DFT results

hexagonal Ag1 Ca1 Ge1 (space group No. 189), In incorporated on the Ag sublattice (In_Ag), 11.1% In-doped; r2SCAN meta-GGA; length of lattice vector a: 7.127 angstrom; cell length c: 4.441 angstrom; mean dopant–neighbour distance over the 12 closest atoms: 3.151 angstrom; ΔV_atom/V_atom: 1.083 %